Computed values

At the r2SCAN+rVV10 level, monoclinic Cu<sub>5</sub>Si<sub>2</sub>Te<sub>7</sub> [C2] shows a mean Bader charge (Cu) of 0.20 e, a mean Bader charge (Si) of 0.73 e and a mean Bader charge (Te) of -0.35 e.

According to r2SCAN+rVV10, C12H38B4N2O6 [P-1] has a mean Bader charge (C) of 0.51 e, a mean Bader charge (H) of -0.10 e, a mean Bader charge (B) of 1.96 e, a mean Bader charge (O) of -1.13 e and a mean Bader charge (N) of -1.71 e.

According to r2SCAN+rVV10, triclinic C<sub>20</sub>H<sub>18</sub>N<sub>4</sub>O<sub>15</sub>P<sub>2</sub>V<sub>4</sub> [P-1] has a mean Bader charge (N) of -1.34 e, a mean Bader charge (H) of 0.17 e, a mean Bader charge (V) of 2.20 e, a mean Bader charge (C) of 0.20 e, a mean Bader charge (P) of 3.88 e and a mean Bader charge (O) of -1.22 e.

At the r²SCAN level, rhombohedral intermetallic Sc<sub>2</sub>HfRh<sub>4</sub>Zn [R-3m] shows a mean Bader charge (Sc) of 1.58 e, a mean Bader charge (Hf) of 1.65 e, a mean Bader charge (Rh) of -1.25 e and a mean Bader charge (Zn) of 0.19 e.

According to r²SCAN, monoclinic intermetallic CaPdZn [C2/m] has a mean Bader charge (Ca) of 1.37 e, a mean Bader charge (Pd) of -1.15 e and a mean Bader charge (Zn) of -0.22 e.

At the r²SCAN level, CoRuP [F-43m] shows a mean Bader charge (Co) of 0.26 e, a mean Bader charge (Ru) of 0.00 e and a mean Bader charge (P) of -0.26 e.

At the r²SCAN level, LaAcNb2O8 [I-4] shows a mean Bader charge (La) of 2.26 e, a mean Bader charge (Ac) of 2.37 e, a mean Bader charge (Nb) of 2.74 e and a mean Bader charge (O) of -1.27 e.

According to r2SCAN+rVV10, monoclinic ordered Ba<sub>3</sub>PI<sub>1.5</sub>Br<sub>0.5</sub> [C2/m] has a mean Bader charge (Ba) of 1.27 e, a mean Bader charge (P) of -2.00 e, a mean Bader charge (I) of -0.91 e and a mean Bader charge (Br) of -0.92 e.

At the r²SCAN level, tetragonal intermetallic VMoCo<sub>6</sub> [P4/mmm] shows a mean Bader charge (V) of 1.13 e, a mean Bader charge (Mo) of 0.70 e and a mean Bader charge (Co) of -0.30 e.

At the r²SCAN level, orthorhombic intermetallic MgAg<sub>3</sub>Au [Cmcm] shows a mean Bader charge (Mg) of 1.60 e, a mean Bader charge (Ag) of -0.20 e and a mean Bader charge (Au) of -1.00 e.

According to r2SCAN+rVV10, tetragonal FrPb<sub>2</sub>Cl<sub>5</sub> (francium lead chloride) [I4/mcm] has a mean Bader charge (Fr) of 0.89 e, a mean Bader charge (Pb) of 1.32 e and a mean Bader charge (Cl) of -0.71 e.

According to r2SCAN+U, monoclinic Ga<sub>2</sub>NiTeO<sub>6</sub> [C2/c] has a mean Bader charge (Ni) of 1.36 e, a mean Bader charge (Ga) of 1.95 e, a mean Bader charge (Te) of 2.43 e and a mean Bader charge (O) of -1.28 e.

According to r²SCAN, CaCF [C2/m] has a mean Bader charge (Ca) of 1.63 e, a mean Bader charge (C) of -0.78 e and a mean Bader charge (F) of -0.85 e.

According to r²SCAN, In3Ga5O12 [Ia-3d] has a mean Bader charge (In) of 2.00 e, a mean Bader charge (Ga) of 1.95 e and a mean Bader charge (O) of -1.31 e.

At the r²SCAN level, tetragonal intermetallic Pd<sub>2</sub>Pt<sub>3</sub> [I4/mmm] shows a mean Bader charge (Pd) of 0.14 e and a mean Bader charge (Pt) of -0.09 e.

At the r²SCAN level, hexagonal GdFe<sub>4</sub>B (gadolinium iron boride) [P6/mmm] shows a mean Bader charge (Gd) of 1.43 e, a mean Bader charge (Fe) of -0.14 e and a mean Bader charge (B) of -0.87 e.